hexagonal gadolinium oxide was studied in B3LYP, where its magnetic moment equals 2.80 μB per atom.
A 2D form of PbZnTe2 (lead zinc telluride) (+1% biaxial strain in its plane) was studied in AM05 (remark: doubtful), where its ionization energy equals 5.38 eV.
Within PET-OMat-S (machine-learned potential), Lu2AlAs3 (P-6m2) is found to have a volume of 22.2 Å³ per atom.
Within r2SCAN, AlB2-type hafnium diboride (+1.6% uniaxial strain along [0001]) is found to have a density of states within about 0.2 eV of the Fermi level of 0.096 states/eV per atom, an energy relative to the unstrained cell of 3.226 meV/atom and a uniaxial stress, positive in tension of 6.612 GPa.
ScInAl2O6 (scandium indium aluminum oxide) (R3) (-2% biaxial strain in the (0001) plane) was studied in PBEsol, where its energy relative to the unstrained cell equals 12.57 meV/atom and its mean in-plane stress, positive in tension equals -9.995 GPa.
A 2D form of PdPtS2Se2 (+0.8% biaxial strain in its plane) was studied in AM05, where its ionization energy equals 5.15 eV.
GeNi3Pd3Si2 (P-6) was studied in PET-OMat-S (machine-learned potential), where its lowest optical phonon at the zone centre (negative if imaginary) equals 104.5 cm⁻¹.
ordered Ge0.625Si0.375 (R3m) (-1.5% biaxial strain in the (0001) plane) was studied in PET-OMat-S (machine-learned potential), where its energy relative to the unstrained cell equals 5.425 meV/atom and its mean in-plane stress, positive in tension equals -2.642 GPa.
Within HSE06, HfZrTi2O8 (hafnium zirconium titanium oxide) (I-4) (+2.4% biaxial strain in the (001) plane) is found to have a theoretical band gap of 4.61 eV.
NbMoN2 (niobium molybdenum nitride) (P-3m1) (+1.2% biaxial strain in the (10-10) plane) was studied in PBE, where its volume equals 10.6 Å³ per atom.
A 2D form of ordered Hf0.75Zr0.25Se2 was studied in PBEsol, where its ionization energy equals 5.63 eV.
ordered Ge0.375Si0.625 (Cm) (-1.5% biaxial strain in the (100) plane) was studied in PBEsol, where its energy relative to the unstrained cell equals 5.188 meV/atom and its mean in-plane stress, positive in tension equals -2.588 GPa.
Within r2SCAN, PtFeNi6 (Cmmm) is found to have a density of states within about 0.4 eV of the Fermi level of 0.916 states/eV per atom, a spin polarisation near the Fermi level of -66.35 % and a largest spin moment on one atom of 3.159 μB.
Within PET-OMat-S+D3(BJ) (machine-learned potential), Bi3SbSeTe5 (Cm) is found to have a volume of 32.4 Å³ per atom.
Pb2FeNbO6 (P4/mmm) (+0.75% biaxial strain in the (100) plane) was studied in PBEsol, where its magnetic moment equals 0.35 μB per atom.
Cu2CdO4 (copper cadmium oxide) (I41/amd) was studied in SevenNet-0 (machine-learned potential), where its volume equals 12.7 Å³ per atom.
Within rVV10, alpha-germanium monosulfide is found to have a bulk modulus of 30 GPa. As measured, it has a bulk modulus of 40.7 GPa (alpha-SnS type).
Within PBE, AgH2KO2 (Amm2) is found to have a density of 3.656 g/cm³, a mean distance to the nearest neighbour of 1.517 Å, a lattice constant a of 3.570 Å, a lattice constant b of 3.598 Å, a lattice constant c of 12.80 Å and a mean distance from the Ag site to its first shell of neighbours of 2.506 Å.
Within PET-OMAD-S+D3(BJ) (machine-learned potential), As2B5P2Sb (I-4m2) is found to have a bulk modulus of 142 GPa.
Within LDA, Zn2STe (P3m1) (-2.25% biaxial strain in the (11-20) plane, other dimensions held) (remark: without LO-TO splitting) is found to have a highest zone-center phonon of 335 cm⁻¹.
TiNbN2 (titanium niobium nitride) (P4/mmm) was studied in PBEsol, where its volume equals 10.0 Å³ per atom.
PbTiO3 (R3m) was studied in PBEsol (remark: doubtful: the cell is unstable against strain in DFT), where its elastic constant C11 equals 259.5 GPa, its elastic constant C12 equals 97.03 GPa, its elastic constant C13 equals 59.61 GPa, its elastic constant C33 equals 199.9 GPa and its elastic constant C44 equals -43.31 GPa.
Within HSE06@PBE, HfO8Si2Zr (C222) is found to have a theoretical band gap of 5.47 eV.
Within PBEsol, Br2ClInNa2 (P3m1) is found to have an electron effective mass of 0.76 electron masses.